a single Ru adatom on Ru(0001) with Mo in a quarter of its top layer by transition-state theory on RPBE with r²SCAN+rVV10's prefactor (remark: not checked against measurements; the added element's arrangement is assumed) -> hopping rate per path in the easiest direction at 25 °C 200 s⁻¹, hopping rate per path in the easiest direction at 100 °C 24000 s⁻¹, hopping rate per path in the easiest direction at 250 °C 5.5e+06 s⁻¹, hopping rate per path in the easiest direction at 400 °C 1.1e+08 s⁻¹
isolated Cu adatom on clean β-Mo₂N(001) by transition-state theory on RPBE with rev-vdW-DF2's prefactor (remark: the same calculation in r2SCAN+rVV10 missed its lab check on barriers) -> hopping rate per path in the easiest direction at 25 °C 0.082 s⁻¹, hopping rate per path in the easiest direction at 100 °C 57 s⁻¹, hopping rate per path in the easiest direction at 250 °C 97000 s⁻¹, hopping rate per path in the easiest direction at 400 °C 6.1e+06 s⁻¹
single Ru adatom on Co(0001) with Sb in a quarter of its top layer by transition-state theory on RPBE (remark: not checked against measurements; the adatom is metastable, as it's lower once it enters or rearranges the surface; the added element's arrangement is assumed) -> hopping rate per path in the easiest direction at 25 °C 590000 s⁻¹, hopping rate per path in the easiest direction at 100 °C 1.1e+07 s⁻¹, hopping rate per path in the easiest direction at 250 °C 3.3e+08 s⁻¹, hopping rate per path in the easiest direction at 400 °C 2.2e+09 s⁻¹
single Co adatom on Mo(110) with In in a quarter of its top layer by transition-state theory on PBEsol with r²SCAN+rVV10's prefactor (remark: not checked against measurements; the added element's arrangement is assumed) -> hopping rate per path in the easiest direction at 25 °C 1.5e-08 s⁻¹, hopping rate per path in the easiest direction at 100 °C 0.00019 s⁻¹, hopping rate per path in the easiest direction at 250 °C 9.0 s⁻¹, hopping rate per path in the easiest direction at 400 °C 3500 s⁻¹